DFT results

Calculations on tetragonal PtNi4 [#87] ((001) biaxial strain, ε = +2.4%) with BLYP yield a net magnetic moment of 0.56 μB/atom.